With r2SCAN meta-GGA, we obtain for the (12-32) face of O₆PtSr₄ (R-3c) a surface energy γ of 1.2 J/m².

With r²SCAN+rVV10, we obtain for the (110) surface of InBi (F-43m) a surface energy γ of 0.4 J/m².

Calculations on the (102) face of B₂CaO₄-I with r²SCAN+rVV10 yield a surface energy γ of 0.7 J/m².

With r2SCAN meta-GGA, we obtain for the (170) face of Cd₂RhTh (Cmcm) a surface energy γ of 1.2 J/m².

Calculations on the (321) surface of Cr (Im-3m) with r2SCAN meta-GGA yield a surface energy γ of 3.0 J/m². In the lab, Cr (Im-3m) shows a mean surface energy of 2.3 J/m² (solid at melting point).

With r²SCAN+rVV10, we obtain for the (012) face of CuGaSTe (I2₁2₁2₁) a surface energy γ of 0.5 J/m².

Calculations on the (310) face of SSb₄Sc₅ (I4/m) with r²SCAN+rVV10 yield a surface energy γ of 0.7 J/m².

Calculations on the (100) face of Ga₃La₃Lu₂O₁₂ garnet with r2SCAN meta-GGA (remark: may be polar) yield a surface energy γ of 1.8 J/m².